{"compound": "CoSi2(111) (bare, Si-Co-Si termination)", "system": "Zr atom (bonded to 3 N and C, and to 3 Co of the surface) of intact adsorbed ZrCp(NMe2)3, at a coverage of 0.91/nm²", "method": "RPBE ΔSCF on r2SCAN+rVV10 geometries", "remark": "its lab check passed, but had no case like this; partly dissociated, with a bond stretched by over 18%; its calibration, in a metal, may not carry over; less sure for a transition metal in a compound", "Zr 3d5/2 core-level binding energy relative to EF (calibrated against one experimental peak) [eV]": 180.41}
{"compound": "rearranged form of amorphous SiO2 with free OH, then modified (added HCl: 4.1 per nm²)", "system": "recoil ejection of SiCl2 from the surface, kick along the outward normal to the group SiCl2 as a whole, which has 2 Si-O bonds to the surface and whose Si lies 1.29 Å below the highest atom, 1.45 nm² cell at 0 K", "method": "r2SCAN+rVV10 on r2SCAN geometries", "remark": "not checked against measurements; a learned potential made the glass", "frozen-fragment dissociation energy for loss of neutral SiCl2 [eV]": 10.45}
{"compound": "β-Si3N4(0001) surface with 6.0 NH2 and 6.0 NH groups per nm²", "system": "N atom (in Cl3H5HfN3Ti; bonded to 2 H and Hf; donating an H bond to N) of the adsorbed product of the step Hf-N-H* + TiCl4 → Hf-N-TiCl3* + HCl (earlier: HfCl4 binds at N-H and loses Cl as HCl, then NH3 replaces the grafted group's Cl with NH2, releasing HCl (three times)), at a coverage of 0.67/nm²", "method": "r2SCAN ΔSCF on r2SCAN+rVV10 geometries", "remark": "its lab check passed, but had no case like this; the product may have lower forms", "N 1s binding energy (referenced to the vacuum level of the adsorbate-free surface, calibrated to one measured line) [eV]": 401.02, "N 1s chemical shift referenced to the substrate's own N 1s line [eV]": 0.60, "initial-state contribution to the substrate-referenced nitrogen 1s binding-energy shift [eV]": 0.07, "relaxation contribution to the N 1s chemical shift with respect to the substrate peak [eV]": 0.53}
{"compound": "4H-SiC", "space_group": "P63mc", "system": "Al on Si's site next to Si on C's site, 4H polytype, charge 0, spin 1/2, on the quasi-cubic site of C and the quasi-cubic site of Si, about C3v symmetry, nucleus: Si with 4 C at 1.90 Å, 3.2 Å from the atom with the most spin", "method": "r2SCAN on HSE06 geometries", "remark": "the isotropic part lacks core polarization", "²⁹Si Fermi contact term [MHz]": -24.2, "²⁹Si anisotropic hyperfine parameter b (with A∥ = a + 2b) [MHz]": -0.26}
{"compound": "monoclinic zirconia", "space_group": "P21/c", "system": "complex formed by C incorporated on the O sublattice and Ga incorporated on the Zr sublattice, energetically preferred configuration in each charge state", "method": "hybrid DFT (HSE06)", "remark": "the supercell may bias an open shell's anisotropy; not checked against measurements", "(+2/+1) charge transition level above the VBM at -1.5% hydrostatic volume change [eV]": 3.156, "(+2/+1) charge transition level above the VBM at +1.5% hydrostatic volume change [eV]": 3.240, "defect level E(+2/+1) − Ev, (001) biaxial strain of -2% [eV]": 3.252, "defect level E(+2/+1) − Ev, (001) biaxial strain of +2% [eV]": 3.188, "(+2/+1) charge transition level above the VBM at -1% strain under uniaxial stress along [100] [eV]": 3.221, "(+2/+1) charge transition level above the VBM at +1% strain under uniaxial stress along [100] [eV]": 3.161}
{"compound": "cubic IrAl", "space_group": "Pm-3m", "system": "freestanding [111]-oriented nanowire, 2 nm in diameter,, 122-atom Al61Ir61 repeat unit, axial transport at 300 K", "method": "DFT (r2SCAN)", "remark": "not checked against measurements", "ballistic conductance Gb [G₀]": 9.71, "ballistic conductance per unit area [×10¹⁵ S/m²]": 0.238, "area-normalized ballistic conductance relative to bulk": 0.774, "σ/σ_bulk in the constant relaxation time approximation with τ = τ_bulk": 0.373}
{"compound": "N_O centre near the interface of Al2O3-capped Al0.25Ga0.75N(0001)", "system": "N-face (000-1) Al0.25Ga0.75N/a-Al2O3 interface 2, site 1.7 Å into the Al2O3, bonded to 3 Al", "method": "hybrid DFT (HSE06)", "remark": "one site in one model", "net spin magnetic moment in charge state +2 [μB]": 1, "shortest bond length of the N atom, to O, charge state +2 [Å]": 1.347, "IAO-based partial atomic charge on N at total charge +2 [e]": -0.34, "largest atomic Hirshfeld spin population, on N, charge state +2 [μB]": 0.61}
{"compound": "otherwise Cl-covered Si(001)-2×1", "system": "reaction GeH3SiH3(g) → GeH3* + SiH3* (dissociative adsorption) at the two atoms of one dimer (bare Si and bare Si), 2.36 nm² cell", "method": "rev-vdW-DF2//r2SCAN+rVV10", "remark": "r2SCAN+rVV10 missed its lab check on barriers; a lower path may exist", "intrinsic activation energy (adsorbed state to transition state) [eV]": 0.88, "transition state energy ETS referenced to the non-interacting reactants [eV]": 0.07, "reverse barrier [eV]": 2.54}
{"compound": "a-Al2O3 on a-SiO2", "system": "Al atom (bonded to 1 H at 1.63 Å and 3 O at 1.71 to 1.74 Å; bonded to the added H; 2.3 Å into the amorphous Al2O3 from the interface) at an O vacancy with added 2 H (charge 0; 2.2 Å into the amorphous Al2O3 from the interface) in a stack", "method": "r2SCAN ΔSCF on HSE06 geometries", "remark": "atoms' shifts narrowly missed their lab check; one small model of the interface; the frozen core made Al's shifts 12% off in test molecules", "change in the same atom's Al 2p binding energy on introducing the defect [eV]": 0.12}
{"compound": "amorphous In-Ga-Zn oxide (In:Ga:Zn = 4:2:3)", "system": "O atom (bonded to 2 In and 2 Ga; to 1 In and 2 Ga without the defect; 3.84 Å from the defect) at an O vacancy (charge 0; the missing O was bonded to 2 In and 1 Zn; nearest metals In at 1.8 Å, Zn at 2.0 Å, In at 2.1 Å, In at 3.5 Å and Ga at 3.5 Å)", "method": "DFT (r2SCAN)", "remark": "not checked against measurements; a learned potential made the glass; with the core hole its sign may differ", "initial-state O 1s core-level binding energy shift relative to the O average in the defect-free film [eV]": 0.68, "initial-state ΔBE(O 1s) vs. the same atom without the defect [eV]": -0.13}
{"compound": "monoclinic hafnium oxide", "space_group": "P21/c", "system": "complex formed by W incorporated on the Hf sublattice and an O vacancy defect, charge +1, spin 1/2, on the O site with 4 Hf at a mean 2.20 Å, about C1 symmetry, nucleus: Hf with 6 O at 2.00 to 2.23 Å, 3.48 Å from the atom with the most spin", "method": "PBEsol on HSE06 geometries", "remark": "hardly checked against measurements for such a metal; the isotropic part lacks core polarization", "isotropic hyperfine coupling constant of ¹⁷⁷Hf [MHz]": -6.64, "¹⁷⁷Hf anisotropic hyperfine parameter b (A∥ = a + 2b) [MHz]": -0.50}
{"compound": "reaction Ru(PhEt)(chd)* → Ru(chd)* + PhEt* on Ru(0001) precovered with 7.5 CO per nm²", "system": "1.59 nm² cell, PhEt: ethylbenzene, chd: 1,3-cyclohexadiene", "method": "harmonic transition-state theory on rev-vdW-DF2", "remark": "this method missed its lab check on clean surfaces' barriers; any barrier to entering the layer is left out; DFT didn't follow the whole path; the saddle is mainly another motion than the bond's breaking; may be too fast, as any rise to the separated fragments isn't counted", "log10 of the probability of reaction per impinging gas molecule at 300 °C, provided the layer does not block it": 0.0}